Compound  Space group  Case  Theory  Result
FeNi2Au  #63  -  DFT (r2SCAN)  size of the spin polarisation at Fermi level 49 %
Cu2P2O7 (copper pyrophosphate)  #2  -  r²SCAN+rVV10  calculated least direct gap 1.53 eV
YNiTiS5  #2  -  r²SCAN+rVV10  density 3.77 g/cm³; energy above competing phases 186 meV/atom; cohesive energy 4.99 eV/atom
ZrRu2O7  #15  -  r²SCAN+rVV10  density 6.00 g/cm³; energy above competing phases 62 meV/atom; cohesive energy 5.76 eV/atom
Mn4AlSnGe  #99  -  DFT (r2SCAN)  energy of formation -0.11 eV per atom
LaYCo2Ni6B2  #191  compare: mixture  LDA against the same mixture relaxed again  energy in LDA above the mixture of its competing phases 25 meV per atom
Fe2Se3  C2/c  -  DFT (r2SCAN)  volume 25.3 Å³ per atom
(210) CoNiB surface  #62  -  DFT (r2SCAN)  work function 5.13 eV